Compound, Symmetry, System, Method, Remark, Result
In-Zn-O in the amorphous phase (In:Zn at. ratio 1:2), -, "Zn atom (bonded to 4 O at 1.91 to 2.28 Å), pristine, quenched model 1", DFT-r2SCAN, such values missed their lab check; a learned potential made the glass, ⁶⁷Zn quadrupolar coupling constant C_Q 51.8 MHz; quadrupolar asymmetry parameter ηQ 0.48
reaction CuI* → Cu* + I* on Al-terminated θ-CuAl2(001) precovered with 10.9 Al per nm², -, in-plane cell area 1.46 nm², harmonic transition-state theory on optB88-vdW//rev-vdW-DF2, the same calculation in rev-vdW-DF2 missed its lab check on clean surfaces' barriers; an adsorbed state may be short-lived; it may split as it lands; the saddle has no imaginary mode on a rigid slab, lg(k_fwd/s⁻¹) at 200 °C 10.2; lg(k_fwd/s⁻¹) at 300 °C 10.6; lg(k_fwd/s⁻¹) at 400 °C 10.8
diamond cubic Si, Fd-3m, "N on Si's site next to a vacancy of Si, charge 0, Cs symmetry, local vibrational mode: the 2nd highest of 2", RPBE at r²SCAN's lattice, -, harmonic frequency calculated in the 64-atom host supercell with one k-point 650 cm⁻¹
a-SiO₂ with CH₃ bonded to surface Si at 4.1 groups/nm², -, "C atom (in C4H8O; bonded to H, O and C, and to C of the surface) of reacted butanal (turned into C5H11O (with CH3 from the slab, on Si)), at a coverage of 0.69/nm²", r²SCAN ΔSCF on r²SCAN+rVV10 geometries, "not checked against measurements; one small patch, and a learned potential made the glass; other products may be lower", "core-level C 1s binding-energy shift (relative to C bonded to H, O and C in gaseous butanal) -2.62 eV; initial-state part of the C 1s shift (relative to C bonded to H, O and C in gaseous butanal) -1.12 eV; final-state (screening) part of the C 1s shift (relative to C bonded to H, O and C in gaseous butanal) -1.50 eV"
HfO₂ in non-crystalline form, -, "reaction Hf-O + CH3OH → Hf-OCH3 + H-O of one molecule with one Hf-O bond, one bond chosen as representative, 2.2 Å long, coordination 8 O at the attacked Hf and 3 Hf at the leaving O, angles to the bond at that O 103° and 144°", PBE0-D3(BJ) on r²SCAN+rVV10 geometries, "barely checked against measurements; a learned potential made the glass; other bonds change too; probably about 0.2 eV too low, to judge by coupled cluster on molecules; the search is unsure in glasses with a metal; the attacked bond doesn't fully break", ETS (vs. free gas + empty glass) 4.24 eV
gaseous CoOI2, -, name: diiodooxocobalt, B2GP-PLYP-D3(BJ)//ωB97X-D3(BJ), "not checked against measurements; a ground state's spin is unsure; not a one-electron transition, so may not be a spectrum's first strong band; probably a little low, as the bonds to iodine come out too short", vertical electron affinity 3.43 eV
C, Fd-3m, "N(C), charge +1, atom: C with 3 C at 1.54 Å and 1 N at 1.56 Å, 1.6 Å from the defect", r²SCAN ΔSCF, such values missed their lab check, "EB(C 1s) − EB(C 1s, perfect crystal) 2.18 eV; initial-state component of the carbon 1s XPS chemical shift, referenced to the defect-free host 2.23 eV; core-hole screening component of the carbon 1s XPS chemical shift vs. the defect-free crystal -0.05 eV"
a-Si₃N₄ with 4.3 NH₂/nm² and 4.3 NH/nm², -, "MoO2Cl2 adsorbed on a full inhibitor layer of phenol (bound by phenol → C6H5O* + H*; 1.7 per nm²), A = 1.16 nm² per cell", optB88-vdW//r²SCAN+rVV10, not checked against measurements; one patch of a glass that a learned potential made; the slab has a lower form, "adsorption energy for molecular (undissociated) adsorption, negative if favorable -1.40 eV"